Simulation summary

When WMn₂B₄ (space group #71) ((010) biaxial strain, ε = +4.5%) is calculated with DFT-PBEsol, the a-axis lattice constant is 3.134 Å, the cell length b is 2.974 Å, the cell length c is 13.33 Å, the crystallographic density Dx is 9.008 g cm⁻³, the nearest-neighbor distance averaged over all atoms is 2.009 Å and the d_min(W–first shell) is 2.363 Å. When Sn2Ge2SSe3 (space group I4/mmm) is calculated with DFT-r2SCAN, the a-axis lattice constant is 5.771 Å, the cell length c is 11.59 Å, the crystallographic density Dx is 5.606 g cm⁻³, the nearest-neighbor distance averaged over all atoms is 2.861 Å, the d_min(S–first shell) is 2.819 Å and the distance from sulfur to the furthest atom in its first coordination sphere is 2.886 Å. We ran DFT-PBEsol on ScHf2Fe9 (space group R-3m) (+3% biaxial strain in the (0001) plane) and found that its a-axis lattice constant is 4.936 Å, its cell length c is 22.85 Å, its crystallographic density Dx is 9.348 g cm⁻³, its nearest-neighbor distance averaged over all atoms is 2.488 Å, its d_min(Hf–first shell) is 2.799 Å and its distance from hafnium to the furthest atom in its first coordination sphere is 3.240 Å. When TaCuB (space group #63) (P = 8 GPa) is calculated with DFT-r2SCAN, the a-axis lattice constant is 3.227 Å, the cell length b is 13.71 Å, the cell length c is 3.002 Å, the crystallographic density Dx is 12.77 g cm⁻³, the nearest-neighbor distance averaged over all atoms is 2.170 Å and the avg. 1NN shell distance (Cu site) is 2.419 Å. We ran r2SCAN+D3(BJ) on C8H26Al2N4 (space group P-1) (at 4.5 GPa) and found that its a-axis lattice constant is 5.602 Å, its cell length b is 6.315 Å, its cell length c is 8.107 Å, its crystallographic density Dx is 1.454 g cm⁻³, its nearest-neighbor distance averaged over all atoms is 1.174 Å and its d_min(Al–first shell) is 1.571 Å. When Ta₂MoWS₈ (space group #25) is calculated with r2SCAN+D3(BJ), the a-axis lattice constant is 3.253 Å, the cell length b is 12.22 Å, the cell length c is 5.646 Å, the crystallographic density Dx is 6.644 g cm⁻³ and the nearest-neighbor distance averaged over all atoms is 2.421 Å. When A15 Nb3Ge (space group Pm-3n) (-0.5% biaxial strain in the (111) plane) is calculated with DFT-r2SCAN, the a-axis lattice constant is 5.141 Å, the crystallographic density Dx is 8.588 g cm⁻³ and the nearest-neighbor distance averaged over all atoms is 2.645 Å. Experimentally, unstrained Nb3Ge (A15, Pm-3n) has a = 5.152 Å (neutron irradiated to 0.75e19 n/cm2, disordered, X-ray diffraction). Experimentally, unstrained Nb3Ge (β-W type, Pm-3n) has a density of 8.47 g/cm³ (X-ray density). We ran DFT-r2SCAN on ZrNbGaC (space group #187) (P6̄m2 ordering, 33% unlike pairs) and found that its a-axis lattice constant is 3.216 Å, its cell length c is 13.90 Å, its crystallographic density Dx is 7.093 g cm⁻³ and its nearest-neighbor distance averaged over all atoms is 2.398 Å. We ran DFT-r2SCAN on La2P (space group I4/mmm) (-1.5% biaxial strain in the (001) plane) and found that its a-axis lattice constant is 4.326 Å, its cell length c is 17.21 Å, its crystallographic density Dx is 6.369 g cm⁻³, its nearest-neighbor distance averaged over all atoms is 3.106 Å, its d_min(La–first shell) is 3.059 Å and its distance from lanthanum to the furthest atom in its first coordination sphere is 3.197 Å. We ran DFT-r2SCAN on Ti₂Nb₃Ru₅ (space group #123) and found that its a-axis lattice constant is 3.080 Å, its cell length c is 16.02 Å, its crystallographic density Dx is 9.613 g cm⁻³, its nearest-neighbor distance averaged over all atoms is 2.685 Å, its d_min(Ti–first shell) is 2.645 Å and its distance from titanium to the furthest atom in its first coordination sphere is 2.651 Å. When TaTi₂S₂Se₄ (space group #8) is calculated with r2SCAN+D3(BJ), the a-axis lattice constant is 6.024 Å, the cell length b is 10.43 Å, the cell length c is 6.042 Å, the crystallographic density Dx is 5.745 g cm⁻³, the nearest-neighbor distance averaged over all atoms is 2.484 Å and the β (conventional cell) is 90.17 °. We ran DFT-r2SCAN on Y₃PSb₂ (space group #164) ((0001) biaxial strain, ε = +0.75%) and found that its a-axis lattice constant is 4.271 Å, its cell length c is 10.49 Å, its crystallographic density Dx is 5.420 g cm⁻³, its nearest-neighbor distance averaged over all atoms is 2.993 Å, its d_min(P–first shell) is 2.912 Å and its distance from phosphorus to the furthest atom in its first coordination sphere is 2.912 Å. We ran DFT-PBEsol on zinc-blende boron nitride ((111) biaxial strain, ε = -1%) and found that its a-axis lattice constant is 3.586 Å, its crystallographic density Dx is 3.576 g cm⁻³, its nearest-neighbor distance averaged over all atoms is 1.549 Å, its d_min(N–first shell) is 1.549 Å, its distance from nitrogen to the furthest atom in its first coordination sphere is 1.563 Å and its strain along the (111) plane normal is 0.165 %. In the lab, unstrained BN (cubic, F-43m) shows a = 3.616 Å (300 K) and a density of 3.48 g/cm³ (theoretical full density). When InAlS2Se (space group Cmc21) (-1.5% biaxial strain in the (010) plane) is calculated with HSE06+D3, the a-axis lattice constant is 3.781 Å, the cell length b is 20.14 Å, the cell length c is 6.091 Å, the crystallographic density Dx is 4.079 g cm⁻³, the nearest-neighbor distance averaged over all atoms is 2.319 Å and the d_min(Al–first shell) is 2.202 Å. We ran DFT-r2SCAN on Zr₂B₃ (space group #63) (under uniaxial strain of +2% in the [001] direction) and found that its a-axis lattice constant is 3.527 Å, its cell length b is 20.38 Å, its cell length c is 3.262 Å, its crystallographic density Dx is 6.085 g cm⁻³, its nearest-neighbor distance averaged over all atoms is 2.126 Å and its d_min(B–first shell) is 1.834 Å. We ran DFT-r2SCAN on TaNbSi₃C₅ (space group #156) (under uniaxial strain of -1% in the [11̄00] direction) and found that its a-axis lattice constant is 3.164 Å, its cell length c is 13.59 Å, its crystallographic density Dx is 5.856 g cm⁻³, its nearest-neighbor distance averaged over all atoms is 1.935 Å, its d_min(C–first shell) is 1.885 Å and its distance from carbon to the furthest atom in its first coordination sphere is 2.152 Å. When AlGaS₂Se (space group #36) ((010) biaxial strain, ε = -0.8%) is calculated with HSE06+D3, the a-axis lattice constant is 3.633 Å, the cell length b is 19.36 Å, the cell length c is 5.872 Å, the crystallographic density Dx is 3.856 g cm⁻³, the nearest-neighbor distance averaged over all atoms is 2.293 Å and the d_min(Ga–first shell) is 2.209 Å. When lithium chromium oxide (LiCrO₂) (space group #12) ((001) biaxial strain, ε = +0.75%) is calculated with DFT-PBEsol, the a-axis lattice constant is 4.890 Å, the cell length b is 2.927 Å, the cell length c is 5.060 Å, the crystallographic density Dx is 4.408 g cm⁻³, the nearest-neighbor distance averaged over all atoms is 2.006 Å and the d_min(O–first shell) is 1.987 Å. We ran DFT-r2SCAN on Pd₄Zn₃Al (space group #139) and found that its a-axis lattice constant is 4.383 Å, its cell length c is 11.64 Å, its crystallographic density Dx is 9.633 g cm⁻³ and its nearest-neighbor distance averaged over all atoms is 2.625 Å. When Cd₅ZnS₂Te₄ (space group #8) is calculated with DFT-r2SCAN, the a-axis lattice constant is 22.81 Å, the cell length b is 4.429 Å, the cell length c is 7.696 Å, the crystallographic density Dx is 5.447 g cm⁻³, the nearest-neighbor distance averaged over all atoms is 2.612 Å and the β (conventional cell) is 109.5 °. We ran DFT-r2SCAN on Ti₄AgAl₅ (space group #123) and found that its a-axis lattice constant is 2.837 Å, its cell length c is 19.98 Å, its crystallographic density Dx is 4.484 g cm⁻³, its nearest-neighbor distance averaged over all atoms is 2.818 Å, its d_min(Ag–first shell) is 2.835 Å and its distance from silver to the furthest atom in its first coordination sphere is 2.837 Å. When Cd₃Sn₂Se₂Te₃ (space group #12) is calculated with DFT-r2SCAN, the a-axis lattice constant is 14.19 Å, the cell length b is 4.327 Å, the cell length c is 10.55 Å, the crystallographic density Dx is 6.640 g cm⁻³, the nearest-neighbor distance averaged over all atoms is 2.875 Å and the β (conventional cell) is 120.5 °. We ran DFT-PBEsol on Hf₂FeIr₂CoGa₂ (space group #115) and found that its a-axis lattice constant is 4.330 Å, its cell length c is 6.154 Å, its crystallographic density Dx is 14.33 g cm⁻³ and its nearest-neighbor distance averaged over all atoms is 2.655 Å. When TaTiNb₁₆ (space group #12) is calculated with DFT-r2SCAN, the a-axis lattice constant is 10.44 Å, the cell length b is 9.901 Å, the cell length c is 6.595 Å, the crystallographic density Dx is 8.817 g cm⁻³, the nearest-neighbor distance averaged over all atoms is 2.843 Å and the β (conventional cell) is 108.6 °.